Q: What does HSE06 give for W at an interstitial site (W_i) in alpha-aluminium oxide (with the pure elements as reservoirs) (remark: a lower state may be missing; the guest may have taken a host atom's site; a hybrid suits this metal reservoir poorly; not checked against measurements)?
A: The formation energy with Fermi level in mid gap is 9.65 eV, the most stable charge with Fermi level in mid gap is 3 e, the formation energy with Fermi level at valence band top (charge +5) is -7.50 eV, the formation energy with Fermi level at valence band top (charge +4) is -5.60 eV and the formation energy with Fermi level at valence band top (charge +3) is -2.52 eV.

Task: estimate the rev-vdW-DF2 with HSE06 band edges result for Ag at an interstitial site (Ag_i) in 2H-tungsten disulphide (with the pure elements as reservoirs) (remark: a lower state may be missing; not checked against measurements).
Answer: formation energy with Fermi level in mid gap 2.22 eV and most stable charge with Fermi level in mid gap 1 e

Task: estimate the r2SCAN with HSE06 band edges result for In on B's site in cubic BAs (F-43m) (with the pure elements as reservoirs) (remark: not converged with the cell's size; not checked against measurements).
Answer: formation energy with Fermi level in mid gap 3.05 eV and most stable charge with Fermi level in mid gap 0.00 e

Task: estimate the rev-vdW-DF2 with HSE06 band edges result for Ag on Si's site in diamond cubic Si (Fd-3m) (with the pure elements as reservoirs) (remark: not checked against measurements).
Answer: formation energy with Fermi level in mid gap 2.53 eV and most stable charge with Fermi level in mid gap 0.00 e